Simulation summary

* RbOs(BO3)2 (R-3, #148): r2SCAN elastic shear modulus 33 GPa, modulus of elasticity 84 GPa
* La2MgGeO6 (P21/c): HSE06 calculated minimum direct energy gap 5.84 eV
* CrVO4 (Cmm2, #35): r2SCAN+U enthalpy of formation -2.3 eV/atom
* GaSnSb (P63/mmc, #194): r2SCAN+rVV10 ρ 5.56 g/cm3, formation energy ΔEcp relative to the most competing phases 77 meV/atom, cohesive energy per atom 3.16 eV/atom, electronic density of states at the Fermi level N(EF) 0.01 per eV per atom